Simulation summary

| Crystal | Space group | Case | Theory | Remark | E_rel (q = 0, from the q = -1 geometry) [eV] | Huang–Rhys factor in charge state 0, starting from the geometry of charge state -1 | Effective phonon energy ħΩ in charge state 0, along the 0/-1 configuration coordinate [meV] | E_rel (q = -1, from the q = 0 geometry) [eV] | Huang–Rhys factor in charge state -1, starting from the geometry of charge state 0 | Effective phonon energy ħΩ in charge state -1, along the 0/-1 configuration coordinate [meV] |
|---|---|---|---|---|---|---|---|---|---|---|
| 4H-silicon carbide | P6_3mc | Zn substituting for Si (ZnSi), Si(h) site, M = 2 μB (q = 0) and 1 μB (q = -1), metastable geometry in the 0 and -1 charge states | HISS | the spin is unsure; such values missed their lab check | 0.39 | 7.6 | 44 | 0.45 | 7.7 | 52 |
| aluminum nitride | - | Hf–vacancy defect pair (HfAl–VN), μ_tot(q = 0) = 2 μB, μ_tot(q = -1) = 1 μB | HISS | such values missed their lab check | 0.75 | 12 | 53 | 0.73 | 12 | 53 |